Calculated properties

Compound  Case  Functional  Remark  Core-level Al 2p3/2 binding-energy shift (relative to the substrate's own line) [eV]
bare α-Al2O3 (0001) substrate  surface Al atom (bonded to 3 O, and to O of the adsorbate; 0.2 Å above the adsorbate-free surface's top heavy atom) beside intact adsorbed acetylacetone (enol), surface concentration Γ = 0.73 nm⁻²  PBEsol ΔSCF on r²SCAN+rVV10 geometries  at best metastable, as a reacted form is lower  0.50